First-principles data

Rb₂PdSSe (space group No. 44), (100) slab, 5.6 Å thick by r2SCAN+rVV10 => surface energy 0.8 J/m2